r2SCAN+rVV10 gives the ligand transfer F* + B(CH3)3 → CH3* + BF(CH3)2, which hands CH3 to a top Al atom (originally bonded to 5 F) on α-AlF3(11-20) (1.39 nm² cell) a net Bader charge on the reacting Al atom at the saddle point of 2.61 e, a net Bader charge on the reacting F atom at the saddle point of -0.90 e, a net Bader charge on the reacting B atom at the saddle point of 2.13 e and a net Bader charge on the reacting C atom at the saddle point of -0.75 e.